NbAu2 (Cmcm, orthorhombic) | DFT (PBEsol) | bulk modulus 199 GPa
BaPdZnAl (R3m, rhombohedral), (11-20)-oriented surface, 4.4 Å thick film | r2SCAN+SOC | work function 3.08 eV
Sr2HfSnO6 (P21/c, monoclinic), V_O⁰ center (site 2 of 3), periodic cell with 40 atoms | hybrid DFT (HSE06) | calculated widest gap near the Fermi level 3.973 eV | calculated gap between filled and empty levels 3.973 eV
Ta2V3Sn (P63/mmc, hexagonal) | HISS | density of states within about 0.4 eV of the Fermi level 0.814 states/eV per atom
YRu6P4 (P-6m2, hexagonal), Ru_P⁰ center (9-fold site), periodic cell with 33 atoms | DFT (r2SCAN) (remark: doubtful: the average over energy may be far from the value at the Fermi level itself, and can even change the other way) | density of states within about 0.4 eV of the Fermi level 0.402 states/eV per atom
Mg4SnSb (P4/mmm) | PET-OMat-S (machine-learned potential) | lowest optical phonon at the zone centre (negative if imaginary) 58.16 cm⁻¹
ordered Hg0.5Zn0.5S0.5Se0.5 (Pm, monoclinic), (010)-oriented surface, 6.0 Å thick film | DFT (LDA) | electron affinity 4.55 eV
ScNbRuRh (F-43m, cubic), (110)-oriented surface, 8.9 Å thick film | DFT (PBEsol) | work function 4.24 eV
BiTe2Br4 (P-1, triclinic), sheet, 2L | r2SCAN+rVV10 | ionization energy 6.73 eV
Ta3NbCo12 (Cmmm), neutral Ta vacancy (site 1 of 2), 32-atom cell | DFT (PBEsol) | mean outward shift of the defect site's first shell of neighbours -0.104 Å | largest shift of a host atom 0.109 Å
PbSn4S5 (I4, tetragonal), (100)-oriented surface, 4.6 Å thick film | HISS | calculated smallest direct gap 1.169 eV
Ca2RuRhO6 (C2/m, monoclinic), (110)-oriented surface, 5.9 Å thick film | hybrid DFT (HSE06) | largest spin moment on one atom 1.463 μB
Cr2RhN (P-6m2), neutral Cr vacancy, 36-atom cell, from the pure elements | r2SCAN+rVV10 | formation energy 2.26 eV
Ba4Sr4Ca5 (P-1, triclinic) | optPBE-vdW | density of states within about 0.4 eV of the Fermi level 1.592 states/eV per atom
L12 NbRu3 (Pm-3m, cubic) | DFT (PBEsol) | lattice constant a 3.851 Å
Mg5Pt6Al (Immm, orthorhombic), Fe_Pt center (13-fold site), 1/12 substitution | hybrid DFT (HSE06) (remark: doubtful: it includes the strain energy of another functional's geometry) | substitution energy 2.24 eV
Ti5Mo5Ge3Si3 (Cm, monoclinic), V_Si⁰ center (next to 1 Ge, 5 Mo and 3 Ti), 32-atom supercell, referenced to the pure elements | hybrid DFT (HSE06) (remark: doubtful: it includes the strain energy of another functional's geometry) | formation energy 2.75 eV
Hf2Zr3N4 (P-3m1, trigonal) | TM (remark: doubtful: it includes the strain energy of another functional's geometry) | formation energy -1.70 eV per atom
MgZn2P2 (P-3m1), (11-20) surface, 7.8 Å film | WC | ionization energy 4.65 eV
ordered Cd0.875Hg0.125S0.5Se0.5 (P1, triclinic) | evGW0@r2SCAN | calculated widest gap near the Fermi level 1.348 eV | calculated gap between filled and empty levels 1.348 eV
double perovskite LiLa2MoO6, V_Li⁰ center, 40-atom supercell, referenced to the pure elements | hybrid DFT (HSE06) | formation energy 2.68 eV
TiCoNi2Al4 (P4/mmm), neutral H interstitial, 32-atom cell, from the pure elements | SevenNet-0 (machine-learned potential) | formation energy 0.05 eV
Zn4RuO6 (R-3c, rhombohedral) | optB88-vdW | magnetic moment 0.18 μB per atom
Y3Sc2AlN6 (C2/m, monoclinic) | HISS (remark: doubtful) | electron effective mass 0.30 electron masses